{"formula": "eta-carbide-type Ti3Zn3O(110) slab", "xc": "r2SCAN+rVV10", "surface energy per unit area [J m⁻²]": 2.14}